- Nb$_4$W$_2$C$_5$Si (P3m1): PET-OMat-S (machine-learned potential) shear modulus (Hill average) 123.5 GPa, Young's modulus (Hill average) 321.0 GPa, elastic constant C11 420.1 GPa, elastic constant C12 183.6 GPa, elastic constant C13 165.0 GPa, elastic constant C33 543.9 GPa
- Pt$_2$HfS$_5$Se (P3m1): rVV10 mean electron mass 0.48 electron masses
- AlCdAsS (R3m): SOGGA11-X volume 24.2 Å³ per atom
- AgZr$_4$Mg (P4/mmm): DFT-PBEsol lowest optical phonon at the zone centre (negative if imaginary) 61.89 cm⁻¹, resistivity from phonons at 300 K (in the basal plane) 46.17 μΩ cm, resistivity from phonons at 300 K (along c) 49.51 μΩ cm, electrons' mean free path at 300 K 3.649 nm